Calculated properties

1. hydroxylated wz-ZnO(0001) (5.6 μ-OH nm⁻²), O atom (in C3H9O3Sn; bonded to C and Sn; one of 2 alike) of the adsorbed product of the step O-H* + Sn(OMe)4 → O-Sn(OMe)3* + MeOH, coverage 0.92 per nm²: r²SCAN on r²SCAN+rVV10 geometries (remark: the slab has an unscreened polarization field; the product may have lower forms) O Bader charge (ground state) -1.21 e, QTAIM charge of O in the presence of the core hole, including the hole's charge -0.72 e, adsorbate Bader electron gain in the core-hole state (overstates charge transfer) 0.22, range (max − min) of O 1s shifts over like atoms in the initial-state approximation 0.19 eV